Computed values

Within DFT-r2SCAN, the O2 interstitial in amorphous InGaZnO4 with a low mass density of 5.24 g cm⁻³ (charge -1, as a superoxide ion, with O bonded to Zn at 2.02 Å, and O bonded to Zn at 2.04 Å, In at 2.45 Å) (remark: a learned potential made the glass) is found to have an interatomic distance in the O–O bond of 1.323 angstrom, a highest defect-mode frequency in the harmonic, fixed-host approximation of 1193 cm⁻¹ and an average partial charge of that oxygen from Bader analysis of -0.38 e.